Calculated properties

formula; system; method; remark; mean optical permittivity
tetragonal (P42/nmc) Hf0.5Zr0.5O2 with Ge on 6.25% of the cation sites; clamped to the polar phase's (001) plane at +1% biaxial strain, in its own lowest orientation, one quasi-random Hf15Zr15Ge2O64 cell; DFT-PBEsol; "not checked against measurements; the tetragonal cell is distorted, and is tetragonal only on average"; 5.19
monoclinic (P21/c) Hf0.5Zr0.5O2 with Al on 12.5% of the cation sites and compensating vacancies on 3.12% of the O sites; stress-free, one quasi-random Hf14Zr14Al4O62 cell; DFT (LDA); not checked against measurements; 4.93
Pca2_1 ZrO2 with 12.5 cat.% La filling consecutive cation layers one by one along the a axis and compensating V_O on 3.12% of O sites; stress-free, Zr28La4O62 cell; DFT-HSE06; "not checked against measurements; the polar phase is strongly distorted; a more distorted form of the stress-free polar phase is lower; the cell is held, and may deform if free"; 4.58
charge-compensated Ga-doped tetragonal Hf0.5Zr0.5O2 (P42/nmc) with Ga on 18.8% of cation sites and vacancies on 4.69% of O sites; stress-free, one quasi-random Hf13Zr13Ga6O61 cell; r²SCAN+rVV10; "not checked against measurements; the tetragonal cell is distorted, and is tetragonal only on average"; 4.65
monoclinic HfO2, space group P21/c, with In on 12.5% and Ta on 12.5% of cation sites; stress-free, one quasi-random Hf24In4Ta4O64 cell; DFT-PBEsol; not checked against measurements; 5.08
cation-codoped polar orthorhombic HfO2 containing In (6.25% of cation sites) and Ta (6.25% of cation sites); stress-free, one quasi-random Hf28In2Ta2O64 cell; DFT-PBEsol; not checked against measurements; 5.20
polar orthorhombic (Pca21) ZrO2 with Ca on 9.38% of the cation sites and compensating vacancies on 4.69% of the O sites; stress-free, one quasi-random Zr29Ca3O61 cell; r²SCAN+rVV10; "not checked against measurements; the polar phase is strongly distorted"; 4.83
C-doped monoclinic ZrO2 (P21/c) with 12.5% of cation sites substituted; stress-free, one quasi-random Zr28C4O64 cell; r²SCAN+rVV10; not checked against measurements; 4.50
Ti-doped monoclinic Hf0.5Zr0.5O2 (P21/c) with 12.5% of cation sites substituted; stress-free, one quasi-random Hf14Zr14Ti4O64 cell; r²SCAN+rVV10; not checked against measurements; 4.98
tetragonal (P42/nmc) ZrO2 with Gd on 6.25% of the cation sites and compensating vacancies on 1.56% of the O sites; clamped to the polar phase's (001) plane at +2% biaxial strain, in its own lowest orientation, one quasi-random Zr30Gd2O63 cell; DFT-PBEsol; "not checked against measurements; the tetragonal cell is distorted, and is tetragonal only on average"; 5.27
monoclinic (P21/c) phase of ZrO2 doped with Ce at 12.5% of cation sites in a planar arrangement filling adjacent cation layers in sequence, perpendicular to the polar phase's c axis; stress-free, Zr28Ce4O64 cell; DFT-HSE06; not checked against measurements; 4.62
polar orthorhombic (Pca21) HfO2 with Ti on 18.8% of the cation sites; stress-free, one quasi-random Hf26Ti6O64 cell; r²SCAN+rVV10; not checked against measurements; 5.13
polar orthorhombic (Pca21) HfO2 with Sc on 6.25% of the cation sites and compensating vacancies on 1.56% of the O sites; stress-free, one quasi-random Hf30Sc2O63 cell; DFT-HSE06; not checked against measurements; 4.38
Y-doped ferroelectric HfO2 (Pca21, 12.5% cation substitution, 3.12% of O sites vacant for charge compensation) with dopants filling adjacent (001) cation planes one after another; stress-free, Hf28Y4O62 cell; r²SCAN+rVV10; "not checked against measurements; a more distorted form of the stress-free polar phase is lower"; 4.60
tetragonal ZrO2:Lu,Nb (P42/nmc, 6.25% Lu and 6.25% Nb relative to all cations); stress-free, one quasi-random Zr28Lu2Nb2O64 cell; DFT-HSE06; not checked against measurements; 4.73
polar orthorhombic (Pca21) Hf0.5Zr0.5O2 with S on 6.25% of the anion sites; stress-free, one quasi-random Hf16Zr16O60S4 cell; DFT-PBEsol; not checked against measurements; 5.82